{"compound": "ruthenium", "system": "vacancy-assisted diffusion of substitutional Mn on Ru sites, path: the lowest for long-range travel", "method": "RPBE", "remark": "a rival form or path lies close; the same calculation in PBEsol missed its lab check", "migration volume (positive if pressure raises the barrier) [Å3]": 1.4, "dE_m/dε for in-plane biaxial strain, (001) plane (ε > 0 in tension) [meV/%]": -60, "minimum strain derivative of the migration barrier over orientations, uniaxial stress along [100] (tensile strain positive) [meV/%]": -48, "maximum strain derivative of the migration barrier over orientations, uniaxial stress along [100] (tensile strain positive) [meV/%]": 19}
{"compound": "rhodium", "system": "vacancy-assisted diffusion of substitutional Re on Rh sites, path: the lowest for long-range travel", "method": "r2SCAN", "remark": "a rival form or path lies close; the same calculation in PBEsol missed its lab check", "migration volume (positive if pressure raises the barrier) [Å3]": 3.1, "rate of change of the diffusion barrier with equibiaxial tensile strain in the (111) plane, lowest value over orientations [meV/%]": -104, "dE_m/dε for in-plane biaxial strain, (111) plane (ε > 0 in tension, max. over orientations) [meV/%]": -56, "minimum strain derivative of the migration barrier over orientations, uniaxial stress along [100] (tensile strain positive) [meV/%]": -128, "maximum strain derivative of the migration barrier over orientations, uniaxial stress along [100] (tensile strain positive) [meV/%]": 32}
{"compound": "cubic diamond (carbon)", "system": "Al_i diffusion, path: the lowest for long-range travel, charge +3", "method": "PBEsol", "remark": "the same calculation in r2SCAN missed its lab check", "migration volume (positive if pressure raises the barrier) [Å3]": 1.5, "dE_m/dε for in-plane biaxial strain, (001) plane (ε > 0 in tension) [meV/%]": -74, "minimum strain derivative of the migration barrier over orientations, uniaxial stress along [110] (tensile strain positive) [meV/%]": -154, "maximum strain derivative of the migration barrier over orientations, uniaxial stress along [110] (tensile strain positive) [meV/%]": 81}
{"compound": "germanium", "system": "As_i diffusion, path: the lowest for long-range travel, charge 0", "method": "HSE06", "remark": "a rival form or path lies close; the same calculation in r2SCAN missed its lab check", "migration volume (positive if pressure raises the barrier) [Å3]": 1.2, "rate of change of the diffusion barrier with equibiaxial tensile strain in the (001) plane, lowest value over orientations [meV/%]": -78, "dE_m/dε for in-plane biaxial strain, (001) plane (ε > 0 in tension, max. over orientations) [meV/%]": 135, "minimum strain derivative of the migration barrier over orientations, uniaxial stress along [110] (tensile strain positive) [meV/%]": -45, "maximum strain derivative of the migration barrier over orientations, uniaxial stress along [110] (tensile strain positive) [meV/%]": 84}